Computed values

Crystal  System  Theory  Remark  non-dissociative adsorption energy (negative if bound) [eV]
amorphous TiO2 with 4.1 OH per nm²  tetrakis(dimethylamido)hafnium adsorbed on a full inhibitor layer of butylphosphonic acid (bound by BuPO3H2 + OH* → PC4H10O3* + H2O; 3.4 per nm²), 1.46 nm² cell  r²SCAN+rVV10  not checked against measurements; one patch of a glass that a learned potential made  -1.01